First-principles data

| Formula | Space group | Functional | Density of states within about 0.2 eV of the Fermi level [states/eV per atom] | Mean Fermi velocity [10⁵ m/s] | Spin polarisation near the Fermi level [%] | Largest spin moment on one atom [μB] |
|---|---|---|---|---|---|---|
| Fe2CoNi | P-6m2 | LDA | 1.701 | 2.089 | 25.98 | 1.711 |